DFT results

TlPaO3 [Pm-3m, #221], face: (0 0 1) / r2SCAN+rVV10 / minimum surface energy among terminations of the (001) plane: 0.99 J m⁻²
HfZrC2 [R-3m], face: (0 0 1) / r2SCAN meta-GGA / minimum surface energy among terminations of the (001) plane: 2.75 J m⁻² / work function Φ of the (001) surface (lowest-energy termination): 4.65 eV